First-principles data

Crystal  Symmetry  System  Theory  Remark  Result
SrGeO<sub>3</sub> perovskite  -  stress-free, space group Pm-3m, pseudocubic axes a ≤ b ≤ c, single domain at 0 K and fixed strain  r2SCAN+rVV10 with PBEsol's Born charges and ε∞  its symmetry isn't settled; the gap is narrow, which makes responses unsure  total (electronic + ionic) dielectric constant along a 20.3; static permittivity in the b direction 20.3; static dielectric constant along c 20.2
aqueous cleavage of the Si-Si bond of SiH-Si across the dimer of a nine-atom cage cut from Si(100) and capped with H (a cluster model of silicon) by water  -  pure water, 3 explicit water molecules added, direct reaction, no adduct formed  ωB97M-V/SMD//B3LYP-D4  this method missed its lab check; the change with temperature is unreliable  Gibbs free energy barrier at 80 °C (largest rise from the reactants or any preceding minimum) 105.0 kJ/mol; log10 of the reaction rate per bond in 1/s from the Eyring equation for pure water at 80 °C -2.7; Gibbs free energy barrier at 160 °C (largest rise from the reactants or any preceding minimum) 117.0 kJ/mol; log10 of the reaction rate per bond in 1/s from the Eyring equation for pure water at 160 °C -1.2
β-Si<sub>3</sub>N<sub>4</sub>  -  H<sub>i</sub>-Ge<sub>Si</sub>, charge -1, Cs symmetry, atom: the defect's H, with 1 N as neighbours  r²SCAN  -  d(H···N) to the closest acceptor that N–H points towards 2.28 Å; donor–acceptor distance d(N···N) for the closest acceptor faced by N–H 2.95 Å; N–H···N bond angle for the closest acceptor that N–H points towards 123 °
quartz (SiO<sub>2</sub>)  P3<sub>2</sub>21  O<sub>i</sub>-H<sub>i</sub>, charge +1, C1 symmetry, local vibrational mode: the 2nd highest of 3, a bend or wag of H across its bond to O  r²SCAN  -  harmonic wavenumber ν̃ 1508 1/cm; harmonic frequency ω with the defect oxygen atom labeled as ¹⁸O instead of ¹⁶O 1505 1/cm; harmonic LVM frequency (¹⁸O instead of ¹⁶O on one atom 1.46 Å away from the defect oxygen) 1506 1/cm
ligand exchange reaction [TiO(H<sub>2</sub>O)<sub>5</sub>]²⁺ + C<sub>3</sub>H<sub>4</sub>O<sub>4</sub> → [TiO(C<sub>3</sub>H<sub>4</sub>O<sub>4</sub>)(H<sub>2</sub>O)<sub>4</sub>]²⁺ + H<sub>2</sub>O in water  -  ligand, in any protonation state: malonate  ωB97M-V/SMD//B3LYP-D4 with 12 explicit outer waters  not checked against measurements, and ωB97M-V/SMD's mean absolute error on binding constants is 1.8 log units  log K<sub>eq</sub> at 25 °C 1.0; standard molar Gibbs energy of reaction at 25 °C -5.5 kJ/mol
hydroxylated monoclinic ZrO2(-111), with 4.5 bridging OH per nm²  -  reaction MoO2Br2 → MoO2Br* + Br*, 1.33 nm² cell, gas at 10 Pa  transition-state theory on optB88-vdW//r2SCAN+rVV10  r2SCAN+rVV10 missed its lab check on sticking probabilities; an approximate top, which may be no true saddle; an unconfirmed saddle; includes a rearrangement of the surface; the adsorbed molecule has a nearly broken bond; with estimated vibrations  log10 of the first-order rate constant for reaction of the adsorbed species, in s⁻¹, at 250 °C 11.7
wurtzite AlN  P63mc  Au on Al's site  r²SCAN  -  Bader charge of the Au atom in charge state +2 0.81 e; Bader charge of the Au atom in charge state +1 0.67 e; Bader charge of the Au atom in charge state 0 0.51 e; Bader charge of the Au atom in charge state -1 0.32 e; Bader charge of the Au atom in charge state -2 0.02 e
pristine Co(0001)  -  tetrakis(dimethylamido)hafnium adsorbed on a full inhibitor layer of 3-hexyne (bound by hexyne → C6H9* + ½ H2; 3.4 per nm²), 1.47 nm² supercell  transition-state theory on optB88-vdW//r2SCAN+rVV10  not checked against measurements; with estimated vibrations  Arrhenius desorption activation energy of the intact molecule at 250 °C 0.85 eV; log10 of the molecular desorption rate constant in s⁻¹ at 150 °C 9.0; log10 of the molecular desorption rate constant in s⁻¹ at 250 °C 10.9; log10 of the molecular desorption rate constant in s⁻¹ at 350 °C 12.2
amorphous In-Ga-Zn oxide (In:Ga:Zn = 3:1:2)  -  36 In atoms, defect-free, quenched sample 2  HSE06 on r2SCAN geometries  such values missed their lab check, which had only other elements; a learned potential made the glass  overall mean magnitude of the ¹¹⁵In NMR quadrupolar coupling C_Q 204 MHz; mean absolute ¹¹⁵In quadrupolar coupling constant C_Q over the 17 sites coordinated by 5 O atoms 234 MHz; mean absolute ¹¹⁵In quadrupolar coupling constant C_Q over the 18 sites coordinated by 6 O atoms 174 MHz
Al(N(CH<sub>3</sub>)<sub>2</sub>)Cl<sub>2</sub> adsorbate on NiAl(110) with mixed Al/Ni termination  -  -  optB88-vdW//rev-vdW-DF2  the same calculation in rev-vdW-DF2 missed its lab check on binding energies  harmonic-oscillator adsorption free energy at 10 Pa, 200 °C -0.84 eV; harmonic-oscillator adsorption free energy at 10 Pa, 300 °C -0.56 eV; harmonic-oscillator adsorption free energy at 10 Pa, 400 °C -0.28 eV
amorphous oxide of Ga and Zn in the atomic ratio 5:1  -  Ga atom (bonded to 5 O at 1.86 to 2.00 Å), pristine, quenched model 2  LAK on r2SCAN geometries  such values missed their lab check; a learned potential made the glass  ⁷¹Ga quadrupolar coupling constant C_Q 6.0 MHz
gaseous InF2⁺  -  singlet, cation of: indium difluoride  ωB97X-D3(BJ)  -  ZPE 0.108 eV
reaction Ru(PF3)* → Ru* + PF3* on Ru(0001) precovered with 5.9 CO per nm²  -  surface cell area 1.02 nm²  rev-vdW-DF2  this method missed its lab check on clean surfaces' barriers; the clean surface's value is doubtful  ΔΔE_TS (covered − clean, each vs. gas phase) 0.22 eV
the third transition state in the aqueous cleavage of the Si-N bond of Si(NHSiH3)2(NH2)-NH2 (a cluster model of silicon nitride) by OH⁻  -  3 further explicit waters, etchant at 1 mol/L, associative path; at this point: Si-N breaks  B3LYP-D4/C-PCM  -  Si-N bond distance (bond to the leaving group) 2.374 Å; imaginary-mode frequency ν<sub>i</sub> (magnitude) 82 1/cm
interface-adjacent H interstitial in the SiO<sub>2</sub>/GaN(1-100) heterostructure  -  5.7 Å into the GaN from interface 1, bonded to 1 Ga + 1 N at charge +1, bonded to 3 Ga at charge -1, Fermi level at the VBM of GaN, against H2 molecules  HISS  one site in one model; not checked against measurements  formation energy of the defect with charge q = +1 -1.01 eV; formation energy of the defect with charge q = -1 5.42 eV
Si<sub>36</sub>N<sub>22</sub>C<sub>28</sub>H<sub>54</sub> model of a-SiCN:H at 39 at% H  -  one HF molecule, bottleneck of one supercell, Si13C10N3 ring, centered 2 Å from the nearest atom of the pristine host, shortest guest–host distance 1.58 Å for H···H  transition-state theory on r2SCAN+rVV10  not checked against measurements; the glass is a bond-switching model; for the intact gas, which may also react with the glass; uncertain by an order of magnitude or more; a real film may be far more permeable  common logarithm of that cell's permeation coefficient in mol/(m s Pa) for a dilute gas at 200 °C -15.1; common logarithm of that cell's permeation coefficient in mol/(m s Pa) for a dilute gas at 400 °C -14.9
HfO<sub>2</sub>(-111) (monoclinic, clean surface)  -  O atom (in ClMoO2; bonded to Mo, and to Hf of the surface; O-Mo 1.72 Å, O-surface Hf 2.29 Å) of the adsorbed product of the step MoO2Cl2 → MoO2Cl* + Cl*, at a coverage of 0.76/nm²  r2SCAN on r2SCAN+rVV10 geometries  the product may have lower forms  ground-state q<sub>Bader</sub>(O) -0.89 e; Bader charge on O in the core-hole state, including the charge of the hole -0.59 e; extra electrons in the adsorbate's Bader volumes with the core hole relative to the ground state (overestimate of charge transfer) 0.38
gas-phase reaction vtms → Si(CH2)(CH3)2 + C2H4  -  vtms: vinyltrimethylsilane, SiC5H12  CCSD(T)//PBE0-D3(BJ)  not checked against measurements  molar reaction enthalpy at 298 K 217.2 kJ/mol
Mo  Im-3m  jump of one solute Sb atom into a neighboring Mo vacancy, 2.73 Å jump with fractional vector 0.5, 0.5, 0.5  RPBE  not checked against measurements  migration energy E<sub>m</sub> 0.50 eV
Y substituting for Hf at the 180° domain wall on (010) in ferroelectric orthorhombic (Pca2_1) HfO<sub>2</sub>  -  with the tetragonal pattern reversed and the polar layers in register, which is locally Pbca, charge -1, defect at (0, 0, 0) of the non-polar parent's cell, one defect per 53 Å² of wall, wall moving with oxygen staying in its cation tetrahedron  HSE06 on r2SCAN+rVV10 geometries  not checked against measurements  domain-wall motion barrier without the defect, for the same wall area 1.934 eV
a free-standing (010) film of 6 cation layers cut from polar orthorhombic (Pca21) Hf0.5Zr0.5O2  -  polar axis c, Hf and Zr in alternate planes, with 2 × (O replaced by NH) on each face per 27 Å² cell  one-shot HSE06 on r2SCAN+rVV10 orbitals and geometries  not checked against measurements; sensitive to the arrangement of H; the k-mesh can miss a band edge  EA (bulk band edge, mean of both faces) 1.17 eV
dissociative electron ionisation of an isolated V(SH)<sub>2</sub> molecule into V(SH)⁺, neutral SH and 2 outgoing electrons  -  -  CCSD(T)//ωB97X-D3(BJ)  not checked against measurements  0 K thermochemical threshold energy 10.55 eV
β-phase Ga<sub>2</sub>O<sub>3</sub> (C2/m) at a doping level of 1.6×10²¹ cm⁻³ (F substituting for 2.78% of the O atoms)  -  uncharged dopants in a regular array, each next to 3 gallium atoms (1 in tetrahedral positions), r2SCAN lattice as before doping, mirror-only site symmetry, SOC ignored  TASK on r2SCAN geometries  the same calculation in HSE06 missed its lab check; another form is close in energy, and other methods may prefer it  theoretical energy gap change due to doping, between the band edges of host character -0.117 eV
amorphous oxide of In and Ga in the atomic ratio 1:1  -  In atom (neighbours O at 2.02, 2.07 and 2.16 Å; nearest metal In at 3.12 Å; 2.83 Å from the defect) with the most spin in its sphere at interstitial H (charge 0; as a hydroxyl; nearest metals Ga at 2.4 Å, Ga at 2.6 Å, In at 2.7 Å, In at 2.8 Å and Ga at 2.8 Å)  LAK on r2SCAN geometries  a learned potential made the glass; this form is never the stable one in HSE06  s-channel spin population in the atom's projector augmented-wave sphere 0.159 electrons; p-electron spin moment of the atom within its PAW sphere 0.120 electrons; net spin of d character in the atom's projector augmented-wave sphere -0.004 electrons